First-principles data

Crystal  Space group  Case  Theory  Remark  Result
MnZr3O8 (manganese zirconium oxide)  R-3m  on the lattice of MnRh3O8  PBEsol+DMFT  -  largest lasting moment of a d shell in the paramagnet 2.937 μB; largest instantaneous moment of a d shell 3.144 μB
Sr3Zn4Si2  C2/m  -  LDA  -  formation energy -0.33 eV per atom
LuIrAl  P-62m  on the lattice of UIrAl  optPBE-vdW  -  density of states within about 0.2 eV of the Fermi level 0.726 states/eV per atom
Sn4GeS4Se  R3m  -  r²SCAN  -  lattice constant a 4.033 Å; lattice constant c 53.46 Å; density 4.991 g/cm³; mean distance to the nearest neighbour 2.715 Å
CuCl2  C2/m  on the lattice of CuBr2  LDA  -  calculated band gap 0.33 eV
Cs2O (cesium oxide)  R-3m  on the lattice of Rb2O  HISS+SOC  doubtful: it relaxed to a cell whose proportions differ from the given one's by over 8%  calculated smallest direct gap 3.739 eV
HfNi2Si2 (hafnium nickel silicide)  I4/mmm  -1% uniaxial strain along [110]  PBEsol+DMFT  -  largest lasting moment of a d shell in the paramagnet 0.056 μB; largest instantaneous moment of a d shell 0.963 μB; mass enhancement of the quasiparticles 1.137
Cs2ZnClI3  Immm  -  PBEsol  -  formation energy -1.35 eV per atom